When Zn$_{2}$SnO$_{4}$ (P$_{4122}$) with Ti at 3.1×10²¹ cm⁻³ on 12.5% of Zn sites (neutral dopants periodically arranged on sites with 6-fold oxygen coordination, undoped lattice constants from r2SCAN, SOC omitted) is calculated with TASK on r2SCAN geometries (remark: not checked against measurements; dopant states pin the Fermi level, so the carrier count is an estimate; the valence band edge is ill-defined), the E − E$_{VBM}$ of the second-lowest majority-spin Ti d level in the conduction band, band average is 4.34 eV, the lower edge of the second-lowest majority-spin Ti d resonance in the conduction band relative to the valence band maximum is 4.14 eV, the top of the second-lowest spin-majority Ti d sub-band lying in the conduction band relative to the valence band maximum is 4.41 eV, the filling of the second-lowest majority-spin Ti d level in the conduction band is 36 % and the Ti-projected weight of the second-lowest majority-spin Ti d level within the conduction band is 81 %.